Calculated properties

crystal & symmetry & method & result \\
\hline
Pd4AgAu3 & P2/m & DFT-r2SCAN & ħω_p 5.19 eV; square root of the mean-square Fermi velocity 5.69 ×10⁵ m/s; ρλ 11.4 ×10⁻¹⁶ Ω m²; minimum plasma frequency 4.78 eV; maximum plasma energy ħω_p 5.66 eV; ρ × λ (best axis) 8.89 ×10⁻¹⁶ Ω m² \\
tetragonal ordered NbCuGe0.5Si0.5 & #99 & DFT-r2SCAN & first-neighbor distance r(Cu–Si) 2.38 angstrom; first-neighbor distance r(Cu–Ge) 2.45 angstrom; first-neighbor distance r(Nb–Si) 2.61 angstrom \\